TaI5 adsorbed on Al-terminated Al3Ta(110) precovered with 17.2 H per nm², 1.4 nm² cell by rev-vdW-DF2 (remark: the surface itself rearranges; it may split as it lands; the search may have missed a lower arrangement of the layer; may include a further rebuilding of the surface) → smallest bond length between I of the adsorbate and Al of the surface 2.71 Å, maximum Ta-I bond length within the adsorbate 3.00 Å
atomic I adsorbed on Al-terminated θ-CuAl2(001) precovered with 6.8 CH3 per nm², lateral cell area: 1.46 nm² by rev-vdW-DF2 (remark: the surface itself rearranges; the layer rearranges into a higher form than its reference, and a lower one may exist) → smallest bond length between I of the adsorbate and Al of the surface 2.78 Å